With CCSD(T)//ωB97X-D3(BJ), we obtain for gas-phase dissociative attachment (e + AlH(NH2)2 → NH2⁻ + AlH(NH2)) (remark: not checked against measurements) an Eth (thermochemical, 0 K) of 3.89 eV.

With PBE0-D3(BJ)//ωB97X-D3(BJ), we obtain for the gas-phase dissociative electron attachment e⁻ + GeMe(vinyl) → Ge(vinyl) + CH3⁻ (remark: not checked against measurements) an Eth (thermochemical, 0 K) of 2.78 eV.

With PBE0-D3(BJ)//ωB97X-D3(BJ), we obtain for the gas-phase dissociative ionization e⁻ + CF2=CFCH=CH2 → CF2CFCHCH⁺ (rearranged) + H + 2 e⁻ (parent molecule: 1,1,2-trifluoro-1,3-butadiene) an Eth (thermochemical, 0 K) of 11.83 eV.

Calculations on the electron-induced dipolar dissociation of gaseous AlFCl into F⁻ and AlCl⁺ with B2GP-PLYP-D3(BJ)//ωB97X-D3(BJ) (remark: not checked against measurements) yield an Eth (thermochemical, 0 K) of 10.42 eV.

With CCSD(T)//ωB97X-D3(BJ), we obtain for the gas-phase dissociative ionization e⁻ + MnOF2 → MnOF + F⁺ + 2 e⁻ (remark: not checked against measurements; some of this molecule's thresholds have a large triples correction; spin-contaminated) an Eth (thermochemical, 0 K) of 21.59 eV.

With B2GP-PLYP-D3(BJ)//ωB97X-D3(BJ), we obtain for the gas-phase DEA channel Zr(GeH3)Cl3 + e⁻ → ZrCl3⁻ + GeH3 (remark: not checked against measurements; a ground state's spin is unsure; spin-contaminated) an Eth (thermochemical, 0 K) of 1.18 eV.

With CCSD(T)//ωB97X-D3(BJ), we obtain for the reaction CFBrI(g) + e⁻ → CBrI⁺(g) + F(g) + 2e⁻ (remark: not checked against measurements) an Eth (thermochemical, 0 K) of 12.63 eV.

With ωB97M-V//ωB97X-D3(BJ), we obtain for the dissociative attachment process e + ZrOBr2 → O⁻ + ZrBr2 in the gas phase (remark: not checked against measurements) an Eth (thermochemical, 0 K) of 6.09 eV.

Calculations on the gas-phase dissociative electron attachment e⁻ + PClBr2 → PBr2⁻ + Cl with r²SCAN-D4//ωB97X-D3(BJ) (remark: not checked against measurements) yield an Eth (thermochemical, 0 K) of 1.55 eV.

Calculations on the gas-phase ion-pair formation e⁻ + AlCl(NMe2) → AlCl⁻ + NMe2⁺ + e⁻ with CCSD(T)//ωB97X-D3(BJ) (remark: not checked against measurements; a ground state's spin is unsure; the ion is taken intact, though it has a lower isomer) yield an Eth (thermochemical, 0 K) of 10.73 eV.

Calculations on the reaction FeI2(CO)2(g) + e⁻ → FeI(CO)2⁺(g) + I(g) + 2e⁻ with PBE0-D3(BJ)//ωB97X-D3(BJ) (remark: not checked against measurements; a ground state's spin is unsure) yield an Eth (thermochemical, 0 K) of 9.88 eV.

Calculations on dissociative ionization of gaseous FeI(CO)4 to FeI(CO)3⁺ + CO + 2e⁻ by electron impact with r²SCAN-D4//ωB97X-D3(BJ) (remark: not checked against measurements; a ground state's spin is unsure) yield an Eth (thermochemical, 0 K) of 9.96 eV.

Calculations on the gas-phase dissociative electron attachment e⁻ + AlMe(tBu) → AlMe + tBu⁻ with PBE0-D3(BJ)//ωB97X-D3(BJ) (remark: not checked against measurements) yield an Eth (thermochemical, 0 K) of 1.59 eV.

Calculations on the gas-phase dissociative ionization e⁻ + PO2H → PO2 + H⁺ + 2 e⁻ with B2GP-PLYP-D3(BJ)//ωB97X-D3(BJ) (remark: not checked against measurements) yield an Eth (thermochemical, 0 K) of 16.92 eV.

Calculations on the gas-phase ion-pair formation e⁻ + Ga(MeCp)Me2 → Ga(MeCp)Me⁺ + CH3⁻ + e⁻ with B2GP-PLYP-D3(BJ)//ωB97X-D3(BJ) (remark: not checked against measurements) yield an Eth (thermochemical, 0 K) of 8.37 eV.

With B2GP-PLYP-D3(BJ)//ωB97X-D3(BJ), we obtain for the gas-phase dissociative ionization e⁻ + ZnCl(OEt) → Zn(OEt)⁺ + Cl + 2 e⁻ (remark: not checked against measurements) an Eth (thermochemical, 0 K) of 12.59 eV.